Relaxed structures from a DFT study of Al at the Σ3 (111)[1-10] symmetric tilt grain boundary in bcc W

They can include metastable forms and reference structures, such as a clean host or a free molecule. Learned potentials proposed many of the starting structures, and made any amorphous part.

A periodic cell (1 Al and 119 W atoms), relaxed in r2SCAN with the first 20 atoms held:
120
Lattice="8.9633 0 0 4.4816 7.7624 0 0 0 28.1601" pbc="T T T"
W 0 0 0
W 4.482 0 0
W 2.241 3.881 0
W 6.722 3.881 0
W 4.482 2.587 1.243
W 8.963 2.587 1.243
W 6.722 6.469 1.243
W 11.204 6.469 1.243
W 2.241 1.294 1.998
W 6.722 1.294 1.998
W 4.482 5.175 1.998
W 8.963 5.175 1.998
W 2.241 1.294 26.162
W 6.722 1.294 26.162
W 4.482 5.175 26.162
W 8.963 5.175 26.162
W 4.482 2.587 26.917
W 8.963 2.587 26.917
W 6.722 6.469 26.917
W 11.204 6.469 26.917
W 2.241 3.881 2.904
W 6.723 3.88 2.906
W 4.481 7.761 2.904
W 8.965 7.761 2.904
W 4.483 2.586 3.862
W 8.963 2.586 3.863
W 6.723 6.465 3.863
W 11.205 6.466 3.866
W 2.241 1.291 4.751
W 6.723 1.291 4.756
W 4.482 5.173 4.755
W 8.964 5.173 4.755
W 2.242 3.875 5.665
W 6.723 3.878 5.664
W 4.485 7.76 5.664
W 8.962 7.76 5.664
W 4.485 2.586 6.596
W 8.963 2.586 6.596
W 6.724 6.464 6.596
W 11.205 6.466 6.597
W 2.242 1.29 7.493
W 6.723 1.286 7.502
W 4.479 5.174 7.502
W 8.968 5.174 7.502
W 2.242 3.881 8.431
W 6.723 3.878 8.436
W 4.48 7.759 8.431
W 8.967 7.759 8.431
W 4.487 2.586 9.339
W 8.96 2.586 9.339
W 6.724 6.46 9.339
W 11.205 6.465 9.368
W 2.242 1.289 10.176
W 6.724 1.274 10.229
W 4.47 5.178 10.229
W 8.978 5.178 10.229
W 0.03 0.01 11.222
W 4.455 0.01 11.222
W 2.243 3.844 11.224
W 6.724 3.877 11.17
W 4.508 2.595 12.088
W 8.941 2.595 12.087
W 6.724 6.437 12.091
W 11.205 6.463 12.126
Al 2.243 1.29 12.719
W 6.725 1.304 12.846
W 4.498 5.16 12.845
W 8.951 5.16 12.845
W 2.241 3.874 14.114
W 6.723 3.874 14.078
W 4.484 7.76 14.112
W 8.961 7.76 14.113
W 2.239 1.29 15.193
W 6.721 1.278 15.324
W 4.471 5.174 15.323
W 8.97 5.175 15.323
W 6.721 6.468 16.049
W 4.476 2.58 16.051
W 8.966 2.58 16.051
W 11.203 6.463 16.083
W 2.239 3.869 16.969
W 6.721 3.877 16.98
W 4.488 7.761 16.969
W 8.954 7.761 16.969
W 2.24 1.289 17.902
W 6.721 1.292 17.933
W 4.483 5.17 17.933
W 8.96 5.17 17.933
W 4.477 2.581 18.82
W 8.966 2.581 18.82
W 6.721 6.47 18.82
W 11.203 6.466 18.821
W 0.002 0 19.724
W 4.478 0 19.724
W 2.24 3.875 19.724
W 6.722 3.879 19.728
W 2.24 1.291 20.655
W 6.722 1.291 20.661
W 4.481 5.172 20.661
W 8.963 5.172 20.661
W 4.48 2.585 21.562
W 8.963 2.585 21.563
W 6.721 6.466 21.562
W 11.203 6.466 21.565
W 2.24 3.877 22.497
W 6.722 3.878 22.497
W 4.482 7.759 22.498
W 8.962 7.76 22.498
W 2.24 1.291 23.404
W 6.722 1.291 23.404
W 4.481 5.173 23.405
W 8.963 5.173 23.405
W 4.481 2.586 24.297
W 8.963 2.586 24.297
W 6.722 6.467 24.297
W 11.204 6.467 24.297
W 0 0 25.255
W 4.481 -0.001 25.255
W 2.24 3.88 25.255
W 6.722 3.881 25.255

A periodic cell (1 Al and 120 W atoms), relaxed in r2SCAN with the first 20 atoms held:
121
Lattice="8.9633 0 0 4.4816 7.7624 0 0 0 28.1601" pbc="T T T"
W 0 0 0
W 4.482 0 0
W 2.241 3.881 0
W 6.722 3.881 0
W 4.482 2.587 1.243
W 8.963 2.587 1.243
W 6.722 6.469 1.243
W 11.204 6.469 1.243
W 2.241 1.294 1.998
W 6.722 1.294 1.998
W 4.482 5.175 1.998
W 8.963 5.175 1.998
W 2.241 1.294 26.162
W 6.722 1.294 26.162
W 4.482 5.175 26.162
W 8.963 5.175 26.162
W 4.482 2.587 26.917
W 8.963 2.587 26.917
W 6.722 6.469 26.917
W 11.204 6.469 26.917
W 2.24 3.88 2.883
W 6.724 3.88 2.883
W 4.482 7.761 2.881
W 8.964 7.76 2.883
W 4.483 2.584 3.842
W 8.964 2.584 3.845
W 6.723 6.466 3.846
W 11.206 6.466 3.845
W 2.239 1.287 4.718
W 6.727 1.287 4.718
W 4.483 5.174 4.718
W 8.965 5.17 4.724
W 2.24 3.876 5.625
W 6.726 3.876 5.625
W 4.483 7.756 5.629
W 8.965 7.754 5.625
W 4.484 2.582 6.53
W 8.965 2.582 6.556
W 6.725 6.463 6.556
W 11.206 6.463 6.556
W 2.239 1.285 7.454
W 6.728 1.285 7.454
W 4.484 5.173 7.454
W 8.965 5.168 7.459
W 6.732 3.879 8.37
W 11.199 3.879 8.369
W 8.966 7.748 8.37
W 4.484 7.756 8.382
W 4.484 2.58 9.201
W 8.966 2.574 9.292
W 6.72 6.463 9.292
W 11.212 6.463 9.292
W 2.228 1.276 10.165
W 6.741 1.276 10.165
W 4.484 5.184 10.164
W 8.966 5.166 10.184
W 6.752 3.886 11.103
W 11.181 3.886 11.103
W 8.967 7.721 11.103
W 4.485 7.752 11.162
W 4.485 2.577 11.741
W 8.966 2.58 12.056
W 6.728 6.456 12.055
W 11.204 6.456 12.055
W 2.258 1.29 12.815
W 6.713 1.29 12.816
W 4.486 5.147 12.815
W 8.966 5.164 12.823
Al 4.484 2.578 14.08
W 6.791 3.908 14.079
W 11.14 3.908 14.08
W 8.965 7.677 14.081
W 4.484 7.752 14.08
W 2.255 1.291 15.344
W 6.709 1.29 15.346
W 4.482 5.147 15.345
W 8.964 5.164 15.337
W 8.964 2.581 16.104
W 6.726 6.456 16.105
W 11.202 6.456 16.105
W 4.482 2.577 16.42
W 4.483 7.752 16.998
W 6.749 3.887 17.057
W 11.178 3.886 17.057
W 8.964 7.722 17.057
W 2.226 1.276 17.995
W 6.739 1.276 17.995
W 4.483 5.184 17.996
W 8.964 5.166 17.976
W 8.964 2.574 18.868
W 6.718 6.463 18.868
W 11.21 6.464 18.868
W 4.482 2.58 18.959
W 6.73 3.879 19.791
W 11.198 3.879 19.791
W 8.964 7.748 19.79
W 4.482 7.757 19.778
W 2.238 1.285 20.706
W 6.727 1.285 20.707
W 4.483 5.173 20.706
W 8.964 5.169 20.701
W 4.482 2.582 21.63
W 8.963 2.582 21.604
W 6.723 6.463 21.604
W 11.204 6.463 21.604
W 2.239 3.876 22.535
W 6.725 3.876 22.535
W 4.482 7.757 22.531
W 8.963 7.754 22.535
W 2.238 1.287 23.442
W 6.726 1.287 23.442
W 4.482 5.174 23.442
W 8.963 5.17 23.436
W 4.481 2.585 24.318
W 8.963 2.584 24.315
W 6.722 6.466 24.315
W 11.205 6.466 24.314
W 2.24 3.88 25.277
W 6.723 3.88 25.277
W 4.481 7.761 25.279
W 8.963 7.76 25.277

A periodic cell (1 Al and 119 W atoms), relaxed in r2SCAN with the first 20 atoms held:
120
Lattice="8.9633 0 0 4.4816 7.7624 0 0 0 28.1601" pbc="T T T"
W 0 0 0
W 4.482 0 0
W 2.241 3.881 0
W 6.722 3.881 0
W 4.482 2.587 1.243
W 8.963 2.587 1.243
W 6.722 6.469 1.243
W 11.204 6.469 1.243
W 2.241 1.294 1.998
W 6.722 1.294 1.998
W 4.482 5.175 1.998
W 8.963 5.175 1.998
W 2.241 1.294 26.162
W 6.722 1.294 26.162
W 4.482 5.175 26.162
W 8.963 5.175 26.162
W 4.482 2.587 26.917
W 8.963 2.587 26.917
W 6.722 6.469 26.917
W 11.204 6.469 26.917
W 0 -0.001 2.905
W 6.724 3.882 2.901
W 11.203 3.882 2.901
W 8.964 7.761 2.901
W 4.482 2.588 3.858
W 8.964 2.587 3.861
W 6.723 6.468 3.861
W 11.204 6.468 3.861
W 2.244 1.294 4.75
W 6.72 1.294 4.75
W 4.482 5.171 4.751
W 8.964 5.174 4.751
W 2.241 3.881 5.66
W 6.724 3.88 5.66
W 4.483 7.761 5.659
W 8.964 7.76 5.66
W 4.483 2.588 6.596
W 8.964 2.583 6.59
W 6.721 6.47 6.59
W 11.209 6.47 6.59
W 2.239 1.291 7.492
W 6.727 1.291 7.492
W 4.482 5.178 7.492
W 8.964 5.175 7.494
W 0.001 0.001 8.439
W 6.729 3.884 8.42
W 11.2 3.884 8.42
W 8.964 7.758 8.42
W 4.483 2.587 9.308
W 8.965 2.585 9.328
W 6.722 6.469 9.328
W 11.208 6.469 9.328
W 2.271 1.309 10.23
W 6.695 1.309 10.23
W 4.483 5.141 10.23
W 8.964 5.174 10.212
W 0.002 0 11.162
W 6.738 3.888 11.183
W 11.192 3.887 11.184
W 8.965 7.746 11.184
W 8.965 2.583 12.067
W 6.721 6.468 12.066
W 11.208 6.468 12.066
Al 4.484 2.587 12.188
W 2.199 1.267 12.846
W 6.768 1.267 12.847
W 4.484 5.224 12.847
W 8.966 5.174 12.85
W 4.481 0.009 14.048
W 4.481 7.756 14.045
W 2.253 3.867 14.051
W 6.709 3.868 14.05
W 2.251 1.289 15.327
W 6.707 1.289 15.328
W 4.479 5.149 15.328
W 8.96 5.162 15.326
W 4.479 2.576 16.1
W 8.961 2.578 16.07
W 6.722 6.457 16.069
W 11.2 6.457 16.068
W 2.236 3.872 16.976
W 6.723 3.872 16.976
W 8.961 7.748 16.974
W 4.479 7.752 16.954
W 2.235 1.283 17.94
W 6.725 1.282 17.94
W 4.48 5.172 17.94
W 8.962 5.167 17.939
W 4.48 2.58 18.82
W 8.961 2.578 18.823
W 6.719 6.463 18.823
W 11.204 6.463 18.823
W 2.239 3.876 19.735
W 6.722 3.876 19.735
W 4.48 7.756 19.736
W 8.962 7.756 19.736
W 2.241 1.288 20.664
W 6.72 1.288 20.665
W 4.481 5.167 20.664
W 8.962 5.168 20.664
W 4.48 2.582 21.572
W 8.962 2.583 21.571
W 6.722 6.463 21.571
W 11.202 6.462 21.571
W 2.24 3.875 22.501
W 6.721 3.875 22.501
W 4.481 7.756 22.499
W 8.962 7.757 22.501
W 2.24 1.289 23.41
W 6.722 1.289 23.41
W 4.481 5.171 23.41
W 8.963 5.171 23.41
W 4.481 2.584 24.298
W 8.963 2.584 24.298
W 6.722 6.466 24.298
W 11.204 6.466 24.298
W 2.24 3.88 25.258
W 6.722 3.88 25.258
W 4.481 7.761 25.257
W 8.963 7.761 25.258

A periodic cell (1 Al and 119 W atoms), relaxed in r2SCAN with the first 20 atoms held:
120
Lattice="8.9633 0 0 4.4816 7.7624 0 0 0 28.1601" pbc="T T T"
W 0 0 0
W 4.482 0 0
W 2.241 3.881 0
W 6.722 3.881 0
W 4.482 2.587 1.243
W 8.963 2.587 1.243
W 6.722 6.469 1.243
W 11.204 6.469 1.243
W 2.241 1.294 1.998
W 6.722 1.294 1.998
W 4.482 5.175 1.998
W 8.963 5.175 1.998
W 2.241 1.294 26.162
W 6.722 1.294 26.162
W 4.482 5.175 26.162
W 8.963 5.175 26.162
W 4.482 2.587 26.917
W 8.963 2.587 26.917
W 6.722 6.469 26.917
W 11.204 6.469 26.917
W 0 0.001 2.904
W 4.481 0 2.902
W 6.723 3.883 2.902
W 11.203 3.882 2.902
W 4.481 2.589 3.862
W 8.962 2.588 3.862
W 6.722 6.47 3.862
W 11.204 6.47 3.862
W 2.24 1.296 4.751
W 6.721 1.296 4.751
W 4.481 5.176 4.751
W 8.962 5.176 4.752
W 4.48 0.001 5.661
W 8.962 0.002 5.661
W 6.722 3.884 5.66
W 11.202 3.883 5.66
W 4.48 2.591 6.591
W 8.962 2.589 6.59
W 6.719 6.473 6.59
W 11.204 6.473 6.59
W 2.24 1.299 7.495
W 6.719 1.299 7.495
W 4.479 5.178 7.495
W 8.961 5.179 7.503
W 4.48 0.003 8.424
W 8.961 0.006 8.425
W 6.723 3.888 8.424
W 11.199 3.889 8.424
W 4.48 2.593 9.333
W 8.961 2.588 9.339
W 6.715 6.477 9.339
W 11.207 6.477 9.339
W 2.246 1.303 10.219
W 6.713 1.303 10.219
W 4.479 5.173 10.218
W 8.961 5.181 10.233
W 8.961 0.005 11.201
W 6.728 3.89 11.177
W 11.195 3.89 11.177
W 8.961 7.759 11.177
W 4.48 2.593 12.088
W 8.961 2.582 12.104
W 6.713 6.478 12.102
W 11.21 6.478 12.102
W 2.269 1.315 12.828
W 6.691 1.315 12.828
W 4.48 5.145 12.828
W 8.962 5.179 12.839
Al 8.96 0.003 14.08
W 6.742 3.9 14.08
W 11.179 3.9 14.079
W 8.96 7.74 14.08
W 2.267 1.315 15.332
W 6.688 1.315 15.332
W 4.477 5.145 15.332
W 8.958 5.179 15.321
W 4.478 2.592 16.071
W 8.96 2.581 16.057
W 6.711 6.477 16.058
W 11.208 6.477 16.058
W 8.96 0.004 16.959
W 6.726 3.889 16.983
W 11.193 3.889 16.983
W 8.96 7.758 16.983
W 2.245 1.301 17.941
W 6.712 1.301 17.941
W 4.479 5.171 17.941
W 8.96 5.179 17.926
W 4.479 2.591 18.827
W 8.96 2.586 18.821
W 6.715 6.475 18.821
W 11.206 6.475 18.821
W 4.479 0.001 19.736
W 8.961 0.004 19.735
W 6.723 3.887 19.736
W 11.199 3.887 19.736
W 2.24 1.297 20.665
W 6.719 1.297 20.665
W 4.48 5.176 20.665
W 8.961 5.178 20.657
W 4.48 2.59 21.568
W 8.961 2.587 21.569
W 6.719 6.472 21.57
W 11.204 6.472 21.57
W 4.48 0 22.499
W 8.962 0 22.499
W 6.722 3.882 22.5
W 11.201 3.882 22.499
W 2.24 1.295 23.409
W 6.721 1.295 23.409
W 4.48 5.174 23.409
W 8.962 5.175 23.408
W 4.481 2.588 24.297
W 8.963 2.588 24.298
W 6.721 6.47 24.298
W 11.203 6.469 24.298
W 4.481 0 25.258
W 8.962 0 25.256
W 6.722 3.882 25.258
W 11.203 3.882 25.258

A periodic cell (1 Al and 119 W atoms), relaxed in r2SCAN with the first 20 atoms held:
120
Lattice="8.9633 0 0 4.4816 7.7624 0 0 0 28.1601" pbc="T T T"
W 0 0 0
W 4.482 0 0
W 2.241 3.881 0
W 6.722 3.881 0
W 4.482 2.587 1.243
W 8.963 2.587 1.243
W 6.722 6.469 1.243
W 11.204 6.469 1.243
W 2.241 1.294 1.998
W 6.722 1.294 1.998
W 4.482 5.175 1.998
W 8.963 5.175 1.998
W 2.241 1.294 26.162
W 6.722 1.294 26.162
W 4.482 5.175 26.162
W 8.963 5.175 26.162
W 4.482 2.587 26.917
W 8.963 2.587 26.917
W 6.722 6.469 26.917
W 11.204 6.469 26.917
W 0 0 2.906
W 2.241 3.881 2.901
W 6.723 3.881 2.902
W 8.963 7.761 2.903
W 4.482 2.586 3.861
W 8.963 2.583 3.864
W 6.72 6.468 3.863
W 11.207 6.468 3.863
W 8.963 5.172 4.748
W 2.243 1.292 4.753
W 6.721 1.292 4.753
W 4.482 5.17 4.752
W 6.726 3.879 5.658
W 11.202 3.879 5.658
W 4.482 7.758 5.663
W 8.964 7.756 5.658
W 4.482 2.584 6.594
W 8.964 2.585 6.585
W 6.724 6.465 6.585
W 11.204 6.465 6.585
W 2.245 1.291 7.489
W 6.719 1.292 7.489
W 4.482 5.168 7.49
W 8.964 5.171 7.504
W 6.729 3.881 8.416
W 11.199 3.881 8.416
W 4.483 7.758 8.414
W 8.964 7.752 8.417
W 4.483 2.583 9.333
W 8.964 2.56 9.347
W 6.704 6.475 9.347
W 11.224 6.474 9.346
W 2.268 1.303 10.209
W 6.697 1.303 10.209
W 4.483 5.138 10.208
W 8.964 5.169 10.209
W 4.483 0.005 11.182
W 2.252 3.868 11.181
W 6.714 3.868 11.181
Al 4.483 7.755 11.21
W 8.965 2.62 12.08
W 6.758 6.441 12.079
W 11.171 6.441 12.08
W 4.483 2.579 12.157
W 2.188 1.254 12.815
W 6.778 1.255 12.816
W 4.483 5.229 12.815
W 8.965 5.168 12.827
W 4.482 7.755 14.048
W 6.731 3.878 14.104
W 11.198 3.878 14.104
W 8.964 7.749 14.104
W 2.262 1.3 15.308
W 6.702 1.299 15.309
W 4.481 5.143 15.308
W 8.963 5.167 15.309
W 4.482 2.58 16.095
W 8.964 2.573 16.073
W 6.716 6.465 16.072
W 11.21 6.465 16.072
W 6.728 3.878 16.986
W 11.199 3.878 16.986
W 8.963 7.749 16.985
W 4.482 7.755 16.979
W 2.241 1.288 17.935
W 6.723 1.288 17.935
W 4.482 5.169 17.935
W 8.963 5.169 17.933
W 4.482 2.582 18.828
W 8.964 2.579 18.828
W 6.72 6.466 18.828
W 11.207 6.466 18.828
W 2.24 3.878 19.735
W 6.723 3.878 19.734
W 4.482 7.759 19.734
W 8.963 7.758 19.734
W 2.241 1.29 20.667
W 6.722 1.29 20.667
W 4.482 5.17 20.667
W 8.964 5.171 20.666
W 4.481 2.584 21.57
W 8.963 2.583 21.568
W 6.722 6.465 21.569
W 11.204 6.465 21.569
W 2.24 3.877 22.503
W 6.723 3.877 22.503
W 4.481 7.758 22.501
W 8.963 7.758 22.503
W 2.241 1.291 23.409
W 6.722 1.291 23.409
W 4.482 5.172 23.409
W 8.963 5.172 23.409
W 4.481 2.586 24.299
W 8.963 2.585 24.299
W 6.722 6.467 24.3
W 11.204 6.467 24.3
W 0 -0.001 25.257
W 2.24 3.881 25.258
W 6.723 3.881 25.258
W 8.963 7.761 25.258

A periodic cell (1 Al and 120 W atoms), relaxed in r2SCAN with the first 20 atoms held:
121
Lattice="8.9633 0 0 4.4816 7.7624 0 0 0 28.1601" pbc="T T T"
W 0 0 0
W 4.482 0 0
W 2.241 3.881 0
W 6.722 3.881 0
W 4.482 2.587 1.243
W 8.963 2.587 1.243
W 6.722 6.469 1.243
W 11.204 6.469 1.243
W 2.241 1.294 1.998
W 6.722 1.294 1.998
W 4.482 5.175 1.998
W 8.963 5.175 1.998
W 2.241 1.294 26.162
W 6.722 1.294 26.162
W 4.482 5.175 26.162
W 8.963 5.175 26.162
W 4.482 2.587 26.917
W 8.963 2.587 26.917
W 6.722 6.469 26.917
W 11.204 6.469 26.917
W 4.484 0 2.887
W 8.961 0 2.887
W 2.241 3.88 2.891
W 6.723 3.877 2.887
W 4.481 2.586 3.849
W 8.964 2.586 3.849
W 6.722 6.468 3.831
W 11.204 6.466 3.849
W 2.241 1.292 4.728
W 6.723 1.291 4.732
W 4.481 5.171 4.729
W 8.964 5.171 4.729
W 4.489 0 5.631
W 8.957 0 5.631
W 2.242 3.878 5.638
W 6.723 3.87 5.631
W 6.723 6.465 6.512
W 4.478 2.586 6.568
W 8.968 2.586 6.568
W 11.205 6.46 6.567
W 2.242 1.307 7.451
W 6.723 1.29 7.477
W 4.468 5.162 7.452
W 8.979 5.162 7.452
W 4.506 0.009 8.38
W 8.94 0.009 8.38
W 6.723 3.85 8.381
W 2.242 3.877 8.422
W 6.723 6.464 9.069
W 4.477 2.584 9.308
W 8.97 2.584 9.308
W 11.205 6.458 9.307
W 2.242 1.276 10.191
W 6.724 1.288 10.213
W 4.492 5.173 10.19
W 8.955 5.173 10.191
W 4.519 0.013 11.148
W 8.927 0.013 11.146
W 6.724 3.832 11.149
W 2.242 3.875 11.186
Al 6.722 6.462 11.439
W 4.489 2.575 12.094
W 8.959 2.575 12.094
W 11.205 6.467 12.093
W 2.242 1.28 12.807
W 4.488 5.17 12.806
W 8.96 5.169 12.807
W 6.725 1.284 12.864
W 6.724 6.462 13.764
W 2.242 3.873 14.118
W 4.553 0.033 14.187
W 8.894 0.034 14.187
W 6.724 3.791 14.188
W 2.241 1.327 15.339
W 4.446 5.148 15.337
W 9 5.148 15.338
W 6.723 1.287 15.383
W 4.475 2.585 16.14
W 8.971 2.585 16.14
W 11.205 6.453 16.14
W 6.723 6.462 16.24
W 2.242 3.876 17.037
W 6.723 3.866 17.059
W 8.972 7.761 17.059
W 13.437 7.761 17.059
W 2.241 1.285 17.985
W 6.723 1.289 18
W 4.485 5.172 17.985
W 8.961 5.172 17.985
W 4.479 2.584 18.877
W 8.966 2.584 18.877
W 6.723 6.464 18.927
W 11.204 6.462 18.877
W 2.241 3.878 19.779
W 6.723 3.874 19.789
W 8.968 7.762 19.79
W 13.441 7.762 19.79
W 2.241 1.297 20.709
W 6.723 1.29 20.709
W 4.476 5.167 20.708
W 8.97 5.167 20.708
W 4.48 2.585 21.605
W 8.965 2.585 21.606
W 6.723 6.466 21.606
W 11.204 6.464 21.606
W 2.241 3.878 22.533
W 6.722 3.878 22.533
W 4.482 7.758 22.532
W 8.963 7.758 22.532
W 2.241 1.291 23.437
W 6.722 1.291 23.437
W 4.482 5.173 23.437
W 8.963 5.173 23.437
W 4.481 2.586 24.315
W 8.963 2.586 24.315
W 6.722 6.468 24.321
W 11.204 6.467 24.315
W -0.001 0 25.276
W 4.482 -0.001 25.276
W 2.24 3.88 25.273
W 6.722 3.88 25.277

A slab (1 Al and 119 W atoms), relaxed in r2SCAN with the first 20 atoms held:
120
Lattice="8.9633 0 0 4.4816 7.7624 0 0 0 39.32" pbc="T T F"
W 2.237 1.299 18.134
W 6.719 1.299 18.134
W 4.478 5.181 18.134
W 8.96 5.181 18.134
W 4.478 2.593 18.867
W 8.96 2.593 18.867
W 6.719 6.474 18.867
W 11.2 6.474 18.867
W 4.478 0.006 20.116
W 8.959 0.006 20.116
W 6.719 3.887 20.116
W 11.2 3.887 20.116
W 4.478 2.593 21.348
W 8.96 2.593 21.348
W 6.719 6.474 21.348
W 11.2 6.474 21.348
W 2.237 1.299 22.105
W 6.719 1.299 22.105
W 4.478 5.181 22.105
W 8.96 5.181 22.105
W 2.24 3.875 6.487
W 6.722 3.875 6.487
W 4.481 7.756 6.487
W 8.963 7.756 6.487
W 2.24 1.289 7.209
W 6.722 1.289 7.209
W 4.481 5.17 7.209
W 8.963 5.17 7.209
W 4.481 2.583 7.91
W 8.962 2.583 7.91
W 6.722 6.464 7.91
W 11.203 6.464 7.91
W 2.24 3.878 8.975
W 6.721 3.878 8.975
W 4.481 7.759 8.975
W 8.962 7.759 8.975
W 2.24 1.292 9.85
W 6.721 1.292 9.85
W 4.48 5.173 9.85
W 8.962 5.173 9.85
W 4.48 2.588 10.794
W 8.962 2.588 10.794
W 6.721 6.469 10.794
W 11.203 6.469 10.794
W 4.48 0.001 11.709
W 8.962 0.001 11.709
W 6.721 3.883 11.709
W 11.202 3.883 11.709
W 2.239 1.294 12.636
W 6.721 1.294 12.636
W 4.48 5.175 12.636
W 8.961 5.175 12.636
W 4.48 2.589 13.527
W 8.961 2.589 13.527
W 6.72 6.47 13.527
W 11.202 6.47 13.527
W 4.479 0.002 14.459
W 8.961 0.002 14.459
W 6.72 3.883 14.459
W 11.202 3.883 14.459
W 2.238 1.297 15.363
W 6.72 1.297 15.363
W 4.479 5.178 15.363
W 8.961 5.178 15.363
W 4.479 2.591 16.259
W 8.96 2.591 16.259
W 6.72 6.472 16.259
W 11.201 6.472 16.259
W 4.478 0.005 17.217
W 8.96 0.005 17.217
W 6.719 3.886 17.216
W 11.201 3.886 17.217
W 4.478 0.006 23.008
W 8.959 0.006 23.008
W 6.719 3.887 23.009
W 11.2 3.887 23.007
W 4.479 2.594 23.968
W 8.959 2.594 23.968
W 6.718 6.473 23.969
W 11.2 6.474 23.972
W 2.237 1.3 24.847
W 6.718 1.297 24.852
W 4.476 5.182 24.851
W 8.961 5.182 24.851
W 4.473 0.008 25.766
W 8.963 0.008 25.766
W 6.718 3.887 25.763
W 11.2 3.881 25.766
W 4.478 2.594 26.683
W 8.958 2.594 26.683
W 6.718 6.473 26.683
W 11.2 6.474 26.685
W 2.236 1.3 27.605
W 6.718 1.3 27.597
W 4.476 5.182 27.596
W 8.96 5.182 27.596
W 4.481 0.004 28.521
W 8.954 0.004 28.521
W 6.718 3.888 28.522
W 11.2 3.893 28.522
W 4.48 2.596 29.446
W 8.955 2.596 29.446
W 6.718 6.472 29.446
W 11.2 6.476 29.465
W 2.236 1.3 30.274
W 6.718 1.283 30.345
W 4.462 5.189 30.344
W 8.973 5.189 30.344
W 6.718 3.886 31.286
W 0.026 0.024 31.366
W 4.446 0.024 31.366
W 2.236 3.853 31.369
W 4.513 2.614 32.079
W 8.922 2.614 32.079
W 6.718 6.434 32.078
W 11.199 6.474 32.101
W 6.718 1.285 32.845
W 4.467 5.188 32.844
W 8.969 5.188 32.844
Al 2.236 1.301 32.921

A slab (1 Al and 120 W atoms), relaxed in r2SCAN with the first 20 atoms held:
121
Lattice="8.9633 0 0 4.4816 7.7624 0 0 0 39.32" pbc="T T F"
W 2.237 1.299 18.134
W 6.719 1.299 18.134
W 4.478 5.181 18.134
W 8.96 5.181 18.134
W 4.478 2.593 18.867
W 8.96 2.593 18.867
W 6.719 6.474 18.867
W 11.2 6.474 18.867
W 4.478 0.006 20.116
W 8.959 0.006 20.116
W 6.719 3.887 20.116
W 11.2 3.887 20.116
W 4.478 2.593 21.348
W 8.96 2.593 21.348
W 6.719 6.474 21.348
W 11.2 6.474 21.348
W 2.237 1.299 22.105
W 6.719 1.299 22.105
W 4.478 5.181 22.105
W 8.96 5.181 22.105
W 4.477 0 6.488
W 8.958 0 6.488
W 6.718 3.881 6.488
W 11.199 3.881 6.488
W 2.236 1.295 7.21
W 6.718 1.295 7.211
W 4.477 5.176 7.211
W 8.959 5.176 7.21
W 4.477 2.588 7.911
W 8.959 2.589 7.911
W 6.718 6.47 7.911
W 11.199 6.47 7.911
W 4.477 0.002 8.976
W 8.959 0.002 8.976
W 6.718 3.883 8.976
W 11.2 3.883 8.976
W 2.236 1.297 9.851
W 6.718 1.297 9.851
W 4.477 5.178 9.851
W 8.959 5.178 9.851
W 4.477 2.592 10.794
W 8.959 2.592 10.794
W 6.718 6.473 10.794
W 11.2 6.473 10.794
W 4.477 0.006 11.71
W 8.959 0.006 11.71
W 6.718 3.887 11.71
W 11.2 3.887 11.71
W 2.237 1.298 12.637
W 6.718 1.298 12.637
W 4.477 5.179 12.637
W 8.959 5.179 12.637
W 4.478 2.592 13.528
W 8.959 2.592 13.528
W 6.718 6.473 13.528
W 11.2 6.473 13.528
W 4.478 0.004 14.459
W 8.959 0.004 14.459
W 6.718 3.885 14.46
W 11.2 3.885 14.459
W 2.237 1.299 15.364
W 6.719 1.299 15.364
W 4.478 5.18 15.364
W 8.96 5.18 15.364
W 4.478 2.593 16.259
W 8.96 2.593 16.259
W 6.719 6.474 16.259
W 11.2 6.474 16.259
W 4.478 0.006 17.217
W 8.959 0.005 17.217
W 6.719 3.887 17.217
W 11.2 3.887 17.217
W 4.478 0.006 23.011
W 8.959 0.005 23.011
W 6.719 3.887 23.009
W 11.201 3.887 23.01
W 4.476 2.591 23.969
W 8.961 2.591 23.969
W 6.719 6.476 23.968
W 11.2 6.473 23.97
W 2.237 1.298 24.86
W 6.719 1.299 24.855
W 4.479 5.179 24.854
W 8.959 5.179 24.854
W 4.479 0.003 25.767
W 8.959 0.003 25.767
W 6.719 3.885 25.756
W 11.201 3.886 25.767
W 4.478 2.591 26.692
W 8.96 2.591 26.692
W 6.719 6.473 26.691
W 11.201 6.473 26.684
W 2.237 1.299 27.6
W 6.719 1.298 27.6
W 4.478 5.18 27.601
W 8.96 5.18 27.601
W 4.476 0.006 28.531
W 8.962 0.006 28.531
W 6.719 3.886 28.502
W 11.201 3.884 28.531
W 4.464 2.583 29.446
W 8.974 2.583 29.446
W 6.719 6.49 29.447
W 11.201 6.473 29.448
W 6.719 1.292 30.347
W 4.474 5.181 30.346
W 8.964 5.181 30.346
W 2.237 1.298 30.379
W 6.719 3.885 31.167
W 0.01 0.01 31.385
W 4.465 0.01 31.385
W 2.237 3.868 31.382
W 11.201 6.472 32.092
W 4.512 2.61 32.155
W 8.926 2.61 32.155
W 6.719 6.432 32.157
W 2.237 1.296 32.878
W 6.719 1.259 32.877
W 4.445 5.196 32.878
W 8.993 5.196 32.878
Al 6.719 3.886 33.781
